Simulation summary

We ran SevenNet-l3i5 (machine-learned potential) on BaCaHgF6 (Imm2) and found that its energy of formation is -3.09 eV/atom. We ran AM05 on NaBrF$_{2}$ (P6$_{3}$/mmc) and found that its hole mass (harmonic mean over directions) is 1.322 m_e. When orthorhombic Cs₃TaS₂Po₂ (Fmm2) is calculated with DFT-HSE06, the calculated band gap is 2.40 eV. We ran DFT-PBEsol on MgBaTe$_{2}$ (R-3m) and found that its hole mass (harmonic mean over directions) is 0.280 m_e, its shear modulus (Hill average) is 18.36 GPa, its Young's modulus (Hill average) is 47.70 GPa, its elastic constant C11 is 59.04 GPa and its elastic constant C12 is 28.40 GPa.